Simulation summary

With hybrid DFT (HSE06), we obtain for the (110) surface of Y2Ni3 [Cmce] (6.6 Å film) a work function Φ of 3.25 eV.
Calculations on the CoNiSn4 (11-20) surface [R-3m] (t_film = 8.7 Å) with r2SCAN+rVV10 yield a work function Φ of 4.67 eV.
With DFT-LDA, we obtain for the PdNiSb (110) surface [F-43m] (t_film = 8.3 Å) a work function Φ of 5.07 eV.
With DFT (PBEsol), we obtain for the IrCo5 (010) surface [Cm] (t_film = 6.4 Å) a work function Φ of 4.63 eV.